| Crystal | Space group | System | Method | Result |
|---|---|---|---|---|
| Co6CuAg intermetallic | Pmm2 | - | LDA | density of states within about 0.4 eV of the Fermi level 1.190 states/eV per atom; spin polarisation near the Fermi level -70.00 %; largest spin moment on one atom 1.688 μB |
| YPd9In2 intermetallic | P4/mmm | - | r²SCAN | lattice constant a 4.042 Å; lattice constant c 12.05 Å |
| Rh5Cu | C2/m | (110) surface, 13.6 Å film | GGA-PBEsol | surface energy 2.81 J/m² |
| VMoMn2Co12 | Imm2 | - | MACE-MPA-0 (machine-learned potential) | transverse speed of sound in a polycrystal 3.249 km/s; elastic Debye temperature 480.2 K |